Calculated properties

chlorinated rutile TiO2(110), with 2.6 terminal Cl and 2.6 bridging Cl per nm², surface Ti atom (bonded to 5 O and Cl; 2.7 Å below the adsorbate-free surface's top heavy atom) beside reacted F2 (split into 2 × F (on Ti)), adsorbed at an areal density of 0.87/nm² by r2SCAN ΔSCF on r2SCAN+rVV10 geometries (remark: its lab check passed, but had no case like this; the substrate's Ti line converged slowly; other products may be lower; less sure, as electrons probably drifted into a level that the hole pulls down; less sure for a transition metal in a compound) => XPS chemical shift of Ti 2p3/2 from the substrate component -0.20 eV, Ti 2p3/2 final-state shift vs. the substrate line 0.12 eV
bare TiN(100), Ti atom (in Cl2Ti; bonded to 2 Cl, and to N of the surface) of the adsorbed product of the step TiCl3* → TiCl2* + Cl* (earlier: TiCl4 dissociates at its bond to Cl), coverage 0.86 per nm² by PBEsol ΔSCF on r2SCAN+rVV10 geometries (remark: not checked against measurements; the product may have lower forms; less sure for a transition metal in a compound) => XPS chemical shift of Ti 2p3/2 vs. Ti bonded to 4 Cl in TiCl4(g) (adsorbate-free surface work function added) -7.43 eV